Calculated properties

gaseous Ru(CO)2(tBu-dad), name: dicarbonyl(1,4-di-tert-butyl-1,4-diazabutadiene)ruthenium; G0W0@ωB97X-D3(BJ)//ωB97X-D3(BJ) (remark: not checked against measurements; a ground state's spin is unsure); ionization energy of occupied level 37, counted from the highest, degenerate levels grouped: 28.2 eV; ionization energy of occupied level 38, counted from the highest, degenerate levels grouped: 34.0 eV